{"compound": "hafnium(IV) carbide (HfC)", "space_group": "Fm-3m, cubic", "system": "tin-for-hafnium substitution (SnHf)", "method": "RPBE on r²SCAN geometries", "remark": "not checked against measurements", "Sn impurity formation energy, referenced to bulk Sn and bulk Hf [eV]": 5.89}